First-principles data

According to RPBE on rescaled rev-vdW-DF2 geometries, Mo in place of one Si atom 0.7 Å below the Si/Ti-terminated TiSi(210) surface (axes b < c < a) (remark: the same calculation in rev-vdW-DF2 missed its lab check on pure metals) has an E<sub>sub</sub> (Mo replacing Si, solid Mo and Si as references) of 2.47 eV and an energy of segregation from the corresponding site 5.0 Å deep to this site (negative if favorable) of -0.25 eV.
At the r2SCAN level, C<sub>i</sub> migration in molybdenum phosphide (space group No. 187) (at the highest saddle for diffusion within the (001) plane, C next to 2 P and 2 Mo) (remark: rough, from a coarse k-mesh) shows a trace of the relaxation volume tensor of 10.9 Å3.
According to RPBE//r2SCAN+rVV10, the ligand transfer F* + HBr → Br* + HF, which hands Br to a top Li atom (originally bonded to 5 F) on (100)-oriented LiF surface (1.18 nm² cell) (remark: not checked against measurements) has an adsorption energy before reaction (negative if bound) of 0.00 eV, a ΔE<sub>rxn</sub> (separated reactants → separated products) of 0.48 eV, a ΔE<sub>rxn</sub> (separated reactants → adsorbed products, before desorption) of 0.28 eV and a desorption energy of the volatile product of 0.21 eV.
At the HSE06 on r2SCAN geometries level, an O atom (bonded to 4 Zn; 3.52 Å from the defect) at an O vacancy (charge +2; the missing O was bonded to 1 In, 1 Ga and 2 Zn; nearest metals Zn at 2.2 Å, Ga at 2.3 Å, Zn at 2.4 Å, In at 2.6 Å and Zn at 3.4 Å) in amorphous In-Ga-Zn oxide (In:Ga:Zn = 2:1:3) (remark: such values missed their lab check; a learned potential made the glass) shows a nuclear quadrupole coupling constant C_Q of ¹⁷O of -2.73 MHz.
At the r2SCAN+rVV10 level, monoclinic (P21/c) HfO2 with Y on 6.25% of the cation sites and V on 6.25% of the cation sites (stress-free, one quasi-random Hf28Y2V2O64 cell) shows a beta angle of the monoclinic unit cell of 98.7 ° and a cell volume per cation of 34.46 Å3.
According to TASK, a Ga vacancy near the interface of pseudomorphic Al0.25Ga0.75N on GaN(0001) (4.2 Å into the Al0.25Ga0.75N from interface 1, the Ga face, (0001), of GaN against Al0.25Ga0.75N, at a site bonded to 4 N) (remark: one site in one model; one charge is only metastable; the defect moves or rebonds away from this site; not converged with the cell's size; the same calculation in HSE06 missed its lab check) has a +4/+3 trap level above the GaN valence band edge of -0.47 eV.
According to harmonic transition-state theory on optB88-vdW//rev-vdW-DF2, the reaction Al(CH3CH(CH2)CH3)(EtCp)* → Al(CH3CH(CH2)CH3)* + (EtCp)* on Al-terminated Ni2Al3(10-11) (remark: the same calculation in rev-vdW-DF2 missed its lab check on barriers; an adsorbate's ring lies on the surface, and has nearly left its metal; no saddle, as the path falls straight to the products) has a decadic logarithm of the forward rate coefficient in s⁻¹ at 200 °C of 10.7, a decadic logarithm of the forward rate coefficient in s⁻¹ at 300 °C of 11.1 and a decadic logarithm of the forward rate coefficient in s⁻¹ at 400 °C of 11.4.
At the binary-encounter-Bethe (BEB) theory on Hartree-Fock orbitals with an ωB97M-V threshold level, gaseous GeOBr2 (name: dibromooxogermanium) (remark: not checked against measurements) shows an electron-impact ionisation rate coefficient for Maxwellian electrons at kT = 2 eV of 2e-16 m³/s, an electron-impact ionisation rate coefficient for Maxwellian electrons at kT = 3 eV of 2e-15 m³/s and an electron-impact ionisation rate coefficient for Maxwellian electrons at kT = 5 eV of 1.4e-14 m³/s.
According to PBEsol, cobalt (space group No. 194) (in tension along [10-10], other stresses relaxed) (remark: past the first instability in PBEsol) has an E<sub>strain</sub> at tensile strain ε = 12.5% of 122.1 meV atom⁻¹, an E<sub>strain</sub> at tensile strain ε = 15% of 164.7 meV atom⁻¹, an E<sub>strain</sub> at tensile strain ε = 17.5% of 209.5 meV atom⁻¹, an E<sub>strain</sub> at tensile strain ε = 20% of 255.4 meV atom⁻¹, an E<sub>strain</sub> at tensile strain ε = 22.5% of 301.6 meV atom⁻¹ and an E<sub>strain</sub> at tensile strain ε = 25% of 347.6 meV atom⁻¹.
At the transition-state theory on PBEsol level, a single S adatom on Zr(0001) (remark: the same calculation in r2SCAN+rVV10 missed its lab check on barriers; the prefactor is assumed, and may be tenfold off; only a scale, as the barrier is under 3 kT) shows a rate constant k<sub>hop</sub>(250 °C) per path, easiest direction of 7.3e+11 s⁻¹ and a rate constant k<sub>hop</sub>(400 °C) per path, easiest direction of 1.7e+12 s⁻¹.
At the r2SCAN level, vacancy-assisted Re migration in molybdenum disilicide (space group No. 139) (on Mo's site, paired with a vacancy of Mo) (remark: a structure wasn't relaxed in its final electronic state) shows a QTAIM charge of Re in the ground-state configuration of -0.71 e, a m_Re, lowest-energy state of 0 Bohr magnetons, a ΔV<sub>rel</sub> (ground state) of -4.7 Å3, a minimum Re-Si distance in the ground state of 2.59 Å and a minimum Re-Mo distance in the ground state of 3.18 Å.
According to PBEsol, the band of the antisymmetric C-H stretch of CH3 bonded to three Rh (2 modes per cell) at the reacting site after the step InMe3 → InMe2* + Me* on clean Rh(111) (1.0 nm² cell) (remark: not checked against measurements; the product may have lower forms) has an infrared intensity per cell for polarization perpendicular to the surface of 0.0 km/mol.